Simulation summary

alpha-quartz GeO2, N dopant on an O site (N_O), charge +1, spin 1, about C1 symmetry, nucleus: O with 2 Ge at 1.74 to 1.75 Å, 3.16 Å from the atom with the most spin
functional: r2SCAN on HSE06 geometries
remark: a lower, rearranged state exists; in a test radical the isotropic part was over 25% off the all-electron value
¹⁷O isotropic hyperfine coupling constant: -3.18 MHz
uniaxial hyperfine constant b of the oxygen-17 nucleus (A∥ = a + 2b): -1.35 MHz

alpha-quartz SiO2 in P3221, vacancy of O, charge -1, spin 1/2, about C1 symmetry, nucleus: O with 2 Si at 1.60 to 1.70 Å, 3.8 Å from the atom with the most spin
functional: PBEsol on HSE06 geometries
remark: a lower, rearranged state exists
¹⁷O isotropic hyperfine coupling constant: -64.2 MHz
uniaxial hyperfine constant b of the oxygen-17 nucleus (A∥ = a + 2b): -11.8 MHz
¹⁷O C_Q: -4.01 MHz
Voronoi spin population of the atom: 0.081 electrons

monoclinic HfO2 in P21/c, No. 14, Si dopant on a Hf site neighboring the O self-interstitial (Si_Hf–O_i), charge +1, spin 1/2, about C1 symmetry, nucleus: O with 1 O at 1.32 Å and 2 Hf at 2.20 to 2.53 Å, 1.32 Å from the atom with the most spin
functional: PBEsol on HSE06 geometries
¹⁷O isotropic hyperfine coupling constant: -11.5 MHz
uniaxial hyperfine constant b of the oxygen-17 nucleus (A∥ = a + 2b): -51.9 MHz
¹⁷O C_Q: -14.4 MHz
Voronoi spin population of the atom: 0.303 electrons

HfSiO4 in I41/amd, No. 141, missing Si atom (V_Si), charge 0, spin 1, about C1 symmetry, nucleus: O with 1 Si at 1.64 Å and 2 Hf at 2.14 to 2.24 Å, 2.67 Å from the atom with the most spin
functional: HSE06
remark: a lower, rearranged state exists; the state is in doubt
¹⁷O isotropic hyperfine coupling constant: -2.46 MHz
uniaxial hyperfine constant b of the oxygen-17 nucleus (A∥ = a + 2b): -1.77 MHz
¹⁷O C_Q: -2.45 MHz
asymmetry parameter of the electric-field-gradient (EFG) tensor: 0.78
Voronoi spin population of the atom: 0.016 electrons
s-orbital spin population in the atom's PAW sphere: 0.001 electrons

β-Ga2O3 in C2/m, No. 12, Na dopant on a Ga site (Na_Ga), charge -1, spin 1/2, on the Ga site with 6 O at a mean 2.00 Å, about C1 symmetry, nucleus: O with 2 Ga at 1.77 to 1.78 Å and 1 Na at 2.11 Å, 3.18 Å from the atom with the most spin
functional: r2SCAN on HSE06 geometries
remark: in a test radical the isotropic part was over 25% off the all-electron value
¹⁷O isotropic hyperfine coupling constant: -6.80 MHz
uniaxial hyperfine constant b of the oxygen-17 nucleus (A∥ = a + 2b): -7.70 MHz

InGaZnO4 in P2/m, No. 10, F dopant on an O site neighboring a Li dopant on a Zn site (F_O–Li_Zn), Ga and Zn ordered in rows, charge +2, spin 1, on the O site with 3 In and 1 Zn at a mean 2.12 Å, about C1 symmetry, nucleus: O with 2 Ga at 1.86 to 2.11 Å and 2 Zn at 2.04 to 2.05 Å, 2.65 Å from the atom with the most spin
functional: HSE06
¹⁷O isotropic hyperfine coupling constant: -2.58 MHz
uniaxial hyperfine constant b of the oxygen-17 nucleus (A∥ = a + 2b): -5.00 MHz
¹⁷O C_Q: -2.84 MHz
asymmetry parameter of the electric-field-gradient (EFG) tensor: 0.44
Voronoi spin population of the atom: 0.053 electrons
s-orbital spin population in the atom's PAW sphere: 0.001 electrons

wurtzite ZnO in P63mc, N on O's site, charge 0, spin 1/2, about Cs symmetry, nucleus: O with 4 Zn at 1.98 to 1.99 Å, 3.14 Å from the atom with the most spin
functional: DD-PBE0 on HSE06 geometries
remark: its structure isn't quite that of the measured centre
¹⁷O isotropic hyperfine coupling constant: -11.6 MHz
uniaxial hyperfine constant b of the oxygen-17 nucleus (A∥ = a + 2b): -8.19 MHz
¹⁷O C_Q: -0.83 MHz
Voronoi spin population of the atom: 0.046 electrons

rutile SnO2 in P42/mnm, C on O's site, charge -1, spin 1/2, about C2v symmetry, nucleus: O with 3 Sn at 2.07 Å, 3.42 Å from the atom with the most spin, mean of 2 alike
functional: PBEsol on HSE06 geometries
¹⁷O isotropic hyperfine coupling constant: -1.59 MHz
uniaxial hyperfine constant b of the oxygen-17 nucleus (A∥ = a + 2b): -1.33 MHz
¹⁷O C_Q: 6.44 MHz
Voronoi spin population of the atom: 0.010 electrons

corundum (Al2O3), W interstitial (W_i), charge +1, spin 1/2, about Ci symmetry, nucleus: O with 4 Al at 1.86 to 2.22 Å and 1 W at 2.13 Å, 2.13 Å from the atom with the most spin, mean of 2 alike
functional: DD-PBE0 on HSE06 geometries
¹⁷O isotropic hyperfine coupling constant: -1.87 MHz
uniaxial hyperfine constant b of the oxygen-17 nucleus (A∥ = a + 2b): -5.92 MHz
¹⁷O C_Q: -1.43 MHz
Voronoi spin population of the atom: 0.048 electrons

2H-AlN, O interstitial (O_i), charge -1, spin 1/2, about Cs symmetry, nucleus: O with 3 Al at 1.73 to 1.96 Å, part of the defect, 2.03 Å from the atom with the most spin
functional: DD-PBE0 on HSE06 geometries
remark: this charge is never the stable one
¹⁷O isotropic hyperfine coupling constant: -93.8 MHz
uniaxial hyperfine constant b of the oxygen-17 nucleus (A∥ = a + 2b): -40.6 MHz
¹⁷O C_Q: -2.68 MHz
Voronoi spin population of the atom: 0.238 electrons

anatase TiO2 in I41/amd, Al on Ti's site, charge 0, spin 1/2, about Cs symmetry, nucleus: O with 2 Ti at 1.88 to 2.00 Å and 1 Al at 1.89 Å, 2.65 Å from the atom with the most spin, mean of 2 alike
functional: HSE06
remark: a lower, rearranged state exists
¹⁷O isotropic hyperfine coupling constant: -8.72 MHz
uniaxial hyperfine constant b of the oxygen-17 nucleus (A∥ = a + 2b): -6.03 MHz
¹⁷O C_Q: -1.23 MHz
asymmetry parameter of the electric-field-gradient (EFG) tensor: 0.31
Voronoi spin population of the atom: 0.034 electrons
s-orbital spin population in the atom's PAW sphere: 0.001 electrons

sinoite (Si2N2O), Zn dopant on a Si site (Zn_Si), charge +1, spin 3/2, about C1 symmetry, nucleus: O with 1 Si at 1.58 Å and 1 Zn at 1.81 Å, 2.97 Å from the atom with the most spin
functional: PBEsol on HSE06 geometries
remark: not fully relaxed
¹⁷O isotropic hyperfine coupling constant: -1.83 MHz
uniaxial hyperfine constant b of the oxygen-17 nucleus (A∥ = a + 2b): -5.31 MHz
¹⁷O C_Q: -4.28 MHz
Voronoi spin population of the atom: 0.115 electrons

c-In2O3, O self-interstitial neighboring the O self-interstitial (O_i–O_i), charge +1, spin 1/2, about C1 symmetry, nucleus: O with 1 O at 1.46 Å and 2 In at 2.08 to 2.24 Å, part of the defect, 2.64 Å from the atom with the most spin
functional: HSE06
¹⁷O isotropic hyperfine coupling constant: -0.16 MHz
uniaxial hyperfine constant b of the oxygen-17 nucleus (A∥ = a + 2b): -4.85 MHz
¹⁷O C_Q: -19.9 MHz
asymmetry parameter of the electric-field-gradient (EFG) tensor: 0.36
Voronoi spin population of the atom: 0.022 electrons
spin-up minus spin-down p occupation in the atom's PAW sphere: 0.021 electrons

ordered Hf0.5Zr0.5O2 in Pc, No. 7, F dopant on an O site neighboring a H interstitial (F_O–H_i), polar orthorhombic phase, Hf and Zr in alternate (001) planes, charge +1, spin 1/2, on the O site with 1 Hf and 2 Zr at a mean 2.11 Å, about C1 symmetry, nucleus: O with 2 Zr at 2.02 to 2.22 Å and 1 Hf at 2.08 Å, 2.22 Å from the atom with the most spin
functional: DD-PBE0 on HSE06 geometries
remark: this charge is never the stable one
¹⁷O isotropic hyperfine coupling constant: -5.46 MHz
uniaxial hyperfine constant b of the oxygen-17 nucleus (A∥ = a + 2b): -3.81 MHz
¹⁷O C_Q: 1.52 MHz
Voronoi spin population of the atom: 0.056 electrons

monoclinic ZrO2 in P21/c, La on Zr's site, charge 0, spin 1/2, about C1 symmetry, nucleus: O with 1 O at 2.10 Å and 4 Zr at 2.21 to 2.47 Å, 2.1 Å from the atom with the most spin
functional: PBEsol on HSE06 geometries
remark: a lower, rearranged state exists
¹⁷O isotropic hyperfine coupling constant: -51.3 MHz
uniaxial hyperfine constant b of the oxygen-17 nucleus (A∥ = a + 2b): -62.0 MHz
¹⁷O C_Q: -5.81 MHz
Voronoi spin population of the atom: 0.398 electrons